Calculated properties

DFT-r2SCAN run on interstitial Mg in porous organosilicate glass (SiCOH) (methyl:Si ratio 2:3), defect charge 0, energetically preferred site of each cell, arithmetic mean over cells (remark: this method missed its lab check; the glass is a bond-switching model) finished: dNN of Mg = 1.78 Å
DFT-PBEsol run on tungsten [Im-3m, no. 229], substitutional Mg on the W site at the 1/2⟨111⟩ edge dislocation, b = 1/2⟨111⟩, line direction ⟨112⟩, slip plane (110), defect spacing of 7.7 Å along the line finished: nearest-neighbor distance of Mg in the bulk = 2.77 Å, q_Löwdin(Mg), bulk = 1.20 e
DFT-PBEsol run on molybdenum [Im-3m, no. 229], Mo-site Mg impurity at the mixed dislocation (b = 1/2⟨111⟩, character angle 71°), b = 1/2⟨111⟩, line direction ⟨111⟩, slip plane (110), defect spacing of 8.1 Å along the line finished: Mg nearest-neighbour distance at the dislocation core = 2.75 Å, Löwdin atomic charge of Mg at the dislocation core = 1.13 e, distance of the lowest-energy site from the dislocation core centre = 2.3 Å, excess Voronoi volume of its most stable site in the clean dislocation core = 12.4 %
DFT-r2SCAN run on extra Mg atom in amorphous SiOₓ with x = 1.5, defect charge +1, energetically preferred site of each cell, arithmetic mean over cells (remark: this method missed its lab check; the glass is a bond-switching model) finished: dNN of Mg = 2.06 Å
DFT-r2SCAN run on hafnium [P63/mmc, no. 194], Mg solute atom at an Hf lattice site near the I2 SF on (0001) finished: nearest-neighbour distance of Mg at the site closest to the fault plane = 3.183 Å, dNN(Mg) far from the fault = 3.135 Å, relaxation volume Ω_rel in the bulk-like region distant from the fault = -1.6 Å^3
DFT-r2SCAN run on GaN [P63mc], interstitial Mg at the threading mixed (a+c) dislocation, Burgers vector 1/3⟨11-23⟩, line along [0001], glide plane (1-100), lowest core structure found, one defect per 10.4 Å of line finished: shortest interatomic distance to Mg at the core in charge state 0 = 1.98 Å, Löwdin atomic charge of Mg at the dislocation core (defect charge state 0) = 1.65 e, lowest-energy site to core center distance (q = 0) = 3.9 Å, excess Voronoi volume of its most stable site in the clean dislocation core, for charge state 0 = 7.0 %
DFT-r2SCAN run on GaAs [F-43m], Mg on Ga's site at the Ga core of the 90° Shockley partial, Burgers vector 1/6⟨112⟩, line along ⟨110⟩, glide plane (111), core structure: glide set, with the double-period reconstruction, one defect per 16.0 Å of line finished: shortest interatomic distance to Mg at the core in charge state +1 = 2.55 Å, Löwdin atomic charge of Mg at the dislocation core (defect charge state +1) = 1.43 e, lowest-energy site to core center distance (q = +1) = 2.6 Å, excess Voronoi volume of its most stable site in the clean dislocation core, for charge state +1 = 3.8 %
DFT-r2SCAN run on interstitial Mg in 42% H a-SiC:H, defect charge +2, energetically preferred site of each cell, arithmetic mean over cells (remark: this method missed its lab check; the glass is a bond-switching model) finished: dNN of Mg = 1.92 Å
DFT-PBEsol run on palladium [Fm-3m, no. 225], substitutional Mg on the Pd site at the 1/2⟨110⟩ edge dislocation, b = 1/2⟨110⟩, line direction ⟨112⟩, slip plane (111), defect spacing of 9.5 Å along the line finished: nearest-neighbor distance of Mg in the bulk = 2.74 Å, q_Löwdin(Mg), bulk = 1.14 e
DFT-r2SCAN run on low-density a-SiO2 with one extra Mg atom, defect charge +2, energetically preferred site of each cell, arithmetic mean over cells (remark: this method missed its lab check; the glass is a bond-switching model) finished: dNN of Mg = 2.03 Å
DFT-r2SCAN run on an extra Mg atom in amorphous MgSiO3, charge +2, mean over cells' lowest sites (remark: this method missed its lab check; a learned potential made the glass) finished: dNN of Mg = 1.94 Å
DFT-r2SCAN run on AlN [P63mc], Mg on Al's site at the threading edge (a-type) dislocation, Burgers vector 1/3⟨11-20⟩, line along [0001], glide plane (1-100), core structure: 4 ring, one defect per 10.0 Å of line finished: shortest interatomic distance to Mg at the core in charge state -1 = 2.19 Å, Löwdin atomic charge of Mg at the dislocation core (defect charge state -1) = 1.65 e, lowest-energy site to core center distance (q = -1) = 0.3 Å, excess Voronoi volume of its most stable site in the clean dislocation core, for charge state -1 = 8.5 %
DFT-r2SCAN run on Mg interstitial in hydrogenated amorphous silicon (a-Si:H, 10 at.% H), defect charge +2, energetically preferred site of each cell, arithmetic mean over cells (remark: this method missed its lab check; a learned potential made the glass) finished: dNN of Mg = 2.19 Å
DFT-r2SCAN run on cadmium telluride [F-43m, no. 216], Mg substituting for Cd at the Cd core of a 30° Shockley partial, Burgers vector 1/6⟨112⟩, line along ⟨110⟩, glide plane (111), core structure: glide set, unreconstructed, one defect per 18.5 Å of line finished: shortest interatomic distance to Mg at the core in charge state 0 = 2.77 Å, Löwdin atomic charge of Mg at the dislocation core (defect charge state 0) = 1.36 e, lowest-energy site to core center distance (q = 0) = 4.6 Å, excess Voronoi volume of its most stable site in the clean dislocation core, for charge state 0 = -2.0 %
DFT-r2SCAN run on amorphous MgAl2O4 with one added Mg atom, defect charge +2, energetically preferred site of each cell, arithmetic mean over cells (remark: this method missed its lab check; a learned potential made the glass) finished: dNN of Mg = 1.96 Å
DFT-r2SCAN run on ruthenium aluminide [Pm-3m, no. 221], Mg substituting for Ru at the (110) antiphase boundary, 1/2[1-11] shift, after a sideways translation away from the ideal geometry finished: nearest-neighbour distance of Mg at the site closest to the fault plane = 2.676 Å, magnesium Bader net charge away from the fault (bulk-like site) = 1.57 e, dNN(Mg) far from the fault = 2.727 Å, relaxation volume Ω_rel in the bulk-like region distant from the fault = 5.5 Å^3